With LAK on r²SCAN geometries, we obtain for an In atom (neighbours O at 2.05, 2.11, 2.14, 2.16 and 2.48 Å; nearest metal Ga at 3.05 Å; 6.65 Å from the defect) at an O vacancy holding one H (charge 0; as H on metal; the missing O was bonded to 1 In, 1 Ga and 1 Zn; nearest metals Zn at 1.9 Å, In at 2.3 Å, Ga at 3.2 Å, In at 3.7 Å and In at 3.8 Å) in amorphous InGaZnO₄ with a low mass density of 5.24 g cm⁻³ (remark: not checked against measurements; a learned potential made the glass; it may ionize in a larger cell; the isotropic part lacks core polarization; this form is never the stable one in HSE06) an isotropic ¹¹⁵In hyperfine coupling of 505 MHz, a principal ¹¹⁵In hyperfine value (smallest in size) of 502 MHz, a principal ¹¹⁵In hyperfine value (middle in size) of 502 MHz and a principal ¹¹⁵In hyperfine value (largest in size) of 510 MHz.